{"compound": "4H-SiC", "space_group": "P63mc", "system": "P on C's site next to a vacancy of Si, 4H polytype, charge -3, C3v symmetry", "method": "RPBE at r²SCAN's lattice", "average distance between the defect P atom and 3 neighboring Si atoms [Å]": 2.213}